Computed values

HSE06 gives Cl6In2KY (space group #146) a calculated E_gap of 4.69 eV.
r2SCAN predicts that In4Sb2SeSn (space group #5) has a calculated E_gap of 0.00 eV.
HSE06 gives Na2Sc2As2O (space group I4/mmm) (+3.6% uniaxial strain along [001]) (remark: doubtful) a calculated E_gap of 0.28 eV.
PBEsol gives Hf2NbSb (space group #40) (in the Ti2NbSb lattice) a calculated E_gap of 0.00 eV.
HISS gives C6Ca3Mg (space group #6) a calculated E_gap of 2.10 eV.
HSE06 gives VO (space group I-4m2) a calculated E_gap of 0.00 eV.
N12 gives Al2Co3Ga (space group #123) a calculated E_gap of 0.00 eV.
PBEsol gives CaNa2Se2 (space group #164) (in the CaAg2Se2 lattice) a calculated E_gap of 2.79 eV.
HSE06 gives ZrTi2Pt3Si3 (space group P3m1) a calculated E_gap of 1.81 eV.
PBEsol gives Ta2CuCo3Ni2 (space group Cmmm) a calculated E_gap of 0.00 eV.
OFR2 predicts that AsGaPt5 (space group #123) has a calculated E_gap of 0.00 eV.
GW (G0W0@r2SCAN) predicts that Ge5Ni2Pt3Ti5 (space group #5) (at 5 GPa) has a calculated E_gap of 1.07 eV.
HSE06 predicts that AlGaIn2Se4 (space group #1) ((010) in-plane biaxial strain of +0.8%) has a calculated E_gap of 0.71 eV.
LDA gives Sb4SeS (space group P-3m1) a calculated E_gap of 0.00 eV.
HSE06 gives BaNiO2 (space group #63) ((100) in-plane biaxial strain of +2.4%) a calculated E_gap of 3.02 eV.
M08-SO gives AsInS (space group #12) a calculated E_gap of 3.36 eV.